Formula, Symmetry, Method, Remark, Mean electronic relative permittivity, Long-wavelength refractive index (mean over directions)
LiLuPdSn intermetallic, #216, GGA-PBEsol, doubtful, 21.30, 4.615